Formula, Space group, Method, Remark, Result
OSb2Sr4, I4mm, PBEsol, -, orientationally averaged effective hole mass (harmonic average) 0.268 m0; G_Hill 27.27 GPa; Young's modulus (Voigt–Reuss–Hill average) 67.30 GPa; elastic stiffness coefficient c11 92.48 GPa; elastic stiffness coefficient c12 21.95 GPa
BeK2P2Rb2, R3m, PBEsol, doubtful, static dielectric constant 9